Calculated properties

Crystal  Space group  System  Method  Remark  Result
CuAl2-type dimolybdenum boride  -  +1% [001] uniaxial strain, lateral dimensions fixed  DFT-LDA  -  density of states within about 0.2 eV of the Fermi level 0.718 states/eV per atom
intermetallic MgZn2Bi2  P-3m1, no. 164  -  DFT (PBEsol)  -  density of states within about 0.2 eV of the Fermi level 0.229 states/eV per atom; shear modulus (Hill average) 6.81 GPa; Young's modulus (Hill average) 19.44 GPa; elastic constant C11 61.72 GPa; elastic constant C12 43.66 GPa; elastic constant C13 29.84 GPa
fluorite-type plumbic oxide  -  at 3 gigapascals  rSCAN  -  density of states within about 0.2 eV of the Fermi level 0.231 states/eV per atom; mean Fermi velocity 2.151 10⁵ m/s
L12 TiPd3  -  (111) in-plane biaxial strain of -1.2%  DFT-LDA  doubtful: the average over energy may be far from the value at the Fermi level itself, and can even change the other way  density of states within about 0.2 eV of the Fermi level 0.508 states/eV per atom; mean Fermi velocity 2.224 10⁵ m/s
AlB3N2P2  Pmm2  -  r2SCAN meta-GGA  -  density of states within about 0.2 eV of the Fermi level 0.172 states/eV per atom
cobalt cyanamide  P63/mmc, no. 194  -  r2SCAN meta-GGA  -  density of states within about 0.2 eV of the Fermi level 0.336 states/eV per atom; shear modulus (Hill average) 74.70 GPa; Young's modulus (Hill average) 196.4 GPa; elastic constant C11 232.7 GPa; elastic constant C12 83.69 GPa; elastic constant C13 136.2 GPa
KU2S6 (potassium uranium sulfide)  Immm, no. 71  -  DFT-LDA  -  density of states within about 0.2 eV of the Fermi level 1.399 states/eV per atom; spin polarisation near the Fermi level 87.58 %; largest spin moment on one atom 1.697 μB
intermetallic Ir3Co4Ni  P4mm, no. 99  -  DFT (PBEsol)  -  density of states within about 0.2 eV of the Fermi level 1.327 states/eV per atom; spin polarisation near the Fermi level -16.80 %; largest spin moment on one atom 1.658 μB; orbital moment of the most magnetic element 0.058 μB
Hf3B2N  P-3m1, no. 164  -1.2% uniaxial deformation along [0001]  HSE06 hybrid DFT  -  density of states within about 0.2 eV of the Fermi level 0.215 states/eV per atom; energy relative to the unstrained cell 1.836 meV/atom; uniaxial stress, positive in tension -3.422 GPa
bcc elemental tantalum  -  biaxially strained by +1% in the (111) plane, cell otherwise fixed  DFT-LDA  -  density of states within about 0.2 eV of the Fermi level 1.339 states/eV per atom; mean Fermi velocity 6.076 10⁵ m/s; energy relative to the unstrained cell 5.178 meV/atom; mean in-plane stress, positive in tension 4.559 GPa
L12 Fe3Pt  -  +4.5% uniaxial deformation along [110]  DFT (PBEsol)  doubtful: the cells may differ in a second way, such as a distortion that only some of them made, so their differences needn't come from the stated change  density of states within about 0.2 eV of the Fermi level 0.993 states/eV per atom
intermetallic NbRh2  Fd-3m, no. 227  lattice parameters set to NbCo2 values  DFT (PBEsol)  -  density of states within about 0.2 eV of the Fermi level 1.127 states/eV per atom; shear modulus (Hill average) 232.3 GPa; Young's modulus (Hill average) 621.7 GPa; elastic constant C11 869.5 GPa; elastic constant C12 524.6 GPa; elastic constant C44 283.6 GPa
intermetallic Zr4Cr2IrRh  P4/mmm, no. 123  lattice parameters set to Nb4Cr2IrRh values  WC  -  density of states within about 0.2 eV of the Fermi level 0.827 states/eV per atom; spin polarisation near the Fermi level -4.24 %; largest spin moment on one atom 0.361 μB
ordered Ge1.5Sn0.5C3  R3m, no. 160  -  r²SCAN+rVV10  -  density of states within about 0.2 eV of the Fermi level 0.119 states/eV per atom
intermetallic La4RhAg3  Pmm2, no. 25  (100) in-plane biaxial strain of -1.5%  HSE06 hybrid DFT  -  density of states within about 0.2 eV of the Fermi level 0.654 states/eV per atom; energy relative to the unstrained cell 2.412 meV/atom; mean in-plane stress, positive in tension -0.946 GPa
Ti2InN (titanium indium nitride)  P63/mmc, no. 194  (10-10) in-plane biaxial strain of +0.8%  r2SCAN meta-GGA  -  density of states within about 0.2 eV of the Fermi level 0.532 states/eV per atom; energy relative to the unstrained cell 1.596 meV/atom; mean in-plane stress, positive in tension 2.442 GPa